LaNi₄Si₄ (space group No. 87) by DFT-r2SCAN → absorption of a small sphere in water (400 to 700 nm) 13 μm²/μm³, absorption of a small sphere in water (700 to 1350 nm) 4.3 μm²/μm³